Crystal  Symmetry  Case  Theory  Remark  Result
Zn₄NiCuGa₂  P4/mmm  -  DFT (PBEsol)  doubtful: the cell is unstable against strain in DFT  C11 107.8 GPa; C12 77.13 GPa; C13 93.84 GPa; C33 226.7 GPa; C44 48.54 GPa
Ba₂In  P6̄2m  -  HSE12  -  C11 0.78 GPa; C12 38.81 GPa; C13 11.15 GPa; C33 30.59 GPa; C44 13.82 GPa
In2Al4N5Sb  P3m1  -  MACE-MPA-0 (machine-learned potential)  -  C11 187.9 GPa; C12 75.61 GPa; C13 11.61 GPa; C33 104.5 GPa; C44 -3.69 GPa
B2NSb  R3m  -  PET-OMAD-S (machine-learned potential)  -  C11 -67.53 GPa; C12 394.7 GPa; C13 49.52 GPa; C33 426.3 GPa; C44 65.68 GPa
Ba₂LaTaO₆  R3̄  -  hybrid DFT (HSE06)  doubtful: the cell is unstable against strain in DFT  C11 172.1 GPa; C12 149.4 GPa; C13 95.49 GPa; C33 185.3 GPa; C44 -2.64 GPa
Ni3Pd6Sn2Bi  P3m1  -  SevenNet-l3i5 (machine-learned potential)  -  C11 193.2 GPa; C12 147.1 GPa; C13 108.3 GPa; C33 200.6 GPa; C44 -4.08 GPa
V₂PdLi  P4/mmm  -  HSEsol  doubtful: the cell is unstable against strain in DFT  C11 126.1 GPa; C12 216.5 GPa; C13 105.4 GPa; C33 247.1 GPa; C44 67.03 GPa
ZrTaGa₄  P6/mmm  -  PET-OMat-S (machine-learned potential)  doubtful: the cell is unstable against strain in DFT  C11 98.70 GPa; C12 131.3 GPa; C13 93.81 GPa; C33 151.6 GPa; C44 55.92 GPa
LiInO₂  R3̄m  -  optPBE-vdW  doubtful: the cell is unstable against strain in DFT  C11 169.9 GPa; C12 63.02 GPa; C13 49.46 GPa; C33 243.9 GPa; C44 -11.88 GPa
Tl₂ZnF₄  I4/mmm  -  PET-MAD-S 1.6 (machine-learned potential)  -  C11 75.73 GPa; C12 30.80 GPa; C13 28.97 GPa; C33 62.51 GPa; C44 -0.56 GPa
Sc3CoPb3Ge2  P-62m  on the lattice of Sc3CoGa3Ge2  PET-OMat-S (machine-learned potential)  -  C11 201.5 GPa; C12 298.0 GPa; C13 122.5 GPa; C33 219.0 GPa; C44 48.93 GPa
TaHgCu  P4/nmm  -  PET-OMat-S (machine-learned potential)  -  C11 170.9 GPa; C12 82.80 GPa; C13 65.14 GPa; C33 94.21 GPa; C44 3.88 GPa
Ru₁₁Si₅  Pm3̄m  -  DFT (PBEsol)  doubtful: the cell is unstable against strain in DFT  C11 265.4 GPa; C12 289.6 GPa; C44 115.6 GPa
YTaGa  P4/nmm  -  PET-MAD-S 1.6 (machine-learned potential)  -  C11 98.11 GPa; C12 109.1 GPa; C13 30.98 GPa; C33 81.69 GPa; C44 38.06 GPa
Pd₄SnSb  P4mm  -  hybrid DFT (HSE06)  doubtful: the cell is unstable against strain in DFT  C11 135.7 GPa; C12 141.1 GPa; C13 113.8 GPa; C33 223.1 GPa; C44 -123.2 GPa
BaHfP2  P4/nmm  -  PET-OMat-S (machine-learned potential)  -  C11 52.73 GPa; C12 103.1 GPa; C13 26.53 GPa; C33 80.67 GPa; C44 14.29 GPa